DFT results

Compound, Space group, System, Method, Atomic volume [A^3/atom]
TiZr3S4Se4, No. 156, -0.5% uniaxial strain along [1-100], rev-vdW-DF2, 22.8